{"formula": "NiIrRuPdSi₈", "sg": "P2/m", "xc": "r²SCAN", "average distance between Ru and its 8 nearest neighbours [Å]": 2.415, "average distance between Pd and its 8 nearest neighbours [Å]": 2.494}
{"formula": "hcp Pd", "sg": "P63/mmc", "case": "(0001) surface, 9.1 Å film", "experiment": "Pd (fcc, Fm-3m): mean surface energy = 2.1 J/m²", "xc": "GGA-PBEsol", "E_surf [J/m²]": 1.6}
{"formula": "SnGeSi₄O₁₂", "sg": "C2", "xc": "SevenNet-l3i5 (machine-learned potential)", "mean atomic volume [Å³/atom]": 14}
{"formula": "Hf2Ti6C5", "sg": "R-3m", "xc": "SevenNet-l3i5 (machine-learned potential)", "bulk elastic modulus [GPa]": 163}
{"formula": "Al₁₂MoNb₂Ta", "sg": "Pmmm", "case": "neutral Al monovacancy (site 6 of 6), 32-atom supercell, elemental reference states", "xc": "GGA-PBEsol", "energy of formation [eV]": 2.2}
{"formula": "In4GaP5", "sg": "R3m", "experiment": "Ga0.2In0.8P (alloy, F-43m): band gap = 1.54 eV (single crystal, 300 K, direct, absorption)", "xc": "PBE+D3(BJ)", "calculated bandgap [eV]": 0.3}
{"formula": "CaSrC₂As₄", "sg": "Pmmm", "case": "La-on-Sr substitution, 1/4 substitution", "xc": "DFT-LDA", "a [Å]": 5.336, "unit-cell parameter b [Å]": 5.322, "lattice constant c [Å]": 6.851, "⟨d⟩ from the doped site to its 2 NNs [Å]": 2.647, "relative change in volume per atom [%]": -1.101}
{"formula": "Ti2HfCN2", "sg": "I4/mmm", "case": "Pb substituting for Ti, 1 in 10", "xc": "MACE-MPA-0 (machine-learned potential)", "substitution energy E_sub [eV]": 6.7}
{"formula": "(001)-oriented rock-salt tin telluride surface", "sg": "Fm3̄m", "case": "9.4-Å-thick slab", "xc": "GGA-PBE", "ionization energy [eV]": 4.0}
{"formula": "(0001)-oriented hexagonal-diamond germanium surface", "case": "13.2-Å-thick slab passivated with hydrogen", "xc": "GGA-PBEsol", "CBM depth below vacuum [eV]": 4.2}
{"formula": "Hf₃S₅Te", "case": "Bi-on-Te substitution in a sheet, 1/4 substitution", "xc": "HSE", "CBM depth below vacuum [eV]": 5.0}
{"formula": "NiP₂SnSe₆", "sg": "C2", "case": "sheet, thickness of 2 layers", "xc": "HSE03", "net spin moment [μB/atom]": 0.2}
{"formula": "MoWS₂Se₂", "sg": "Cm", "case": "sheet, number of layers: 1", "xc": "HSE06@PBE", "remark": "doubtful", "ionization energy [eV]": 5.5}
{"formula": "(112̄0)-oriented BeGeAs₂ surface", "sg": "P3m1", "case": "5.7-Å-thick slab", "xc": "GGA-PBE", "E_vac − EF [eV]": 5.3}
{"formula": "SiGe2N4", "sg": "P21/m", "case": "(010) surface, 7.6 Å film", "xc": "optB86b-vdW", "CBM depth below vacuum [eV]": 5.2}
{"formula": "silver indium telluride", "sg": "R3̄m", "experiment": "AgInTe2 (chalcopyrite, I-42d): density = 6.12 g/cm³ (X-ray)", "xc": "GGA-PBEsol", "a [Å]": 4.196, "lattice constant c [Å]": 20.37, "density [g/cm3]": 7.666, "average nearest-neighbour interatomic distance [Å]": 2.933, "smallest interatomic separation [Å]": 2.908}